First-principles data

N2 O1 Si2 (#36)
functional: optB88-vdW
bulk modulus: 118 GPa

gillespite (BaFeSi4O10)
functional: AM05
bulk modulus: 85 GPa
experiment: bulk modulus 62 GPa (gillespite I (tetragonal), single crystal, isothermal, static compression)

europium iron garnet (Eu3Fe5O12)
functional: HSEsol
bulk modulus: 171 GPa
experiment: bulk modulus 155 GPa (garnet, single crystal, 298 K, from single-crystal stiffnesses)

zinc-blende ZnSe (F-43m), on the r2SCAN structure
functional: RPA
bulk modulus: 69 GPa
experiment: bulk modulus 60 GPa (cubic ZnS type, mean cation polyhedral modulus, equals crystal's by symmetry)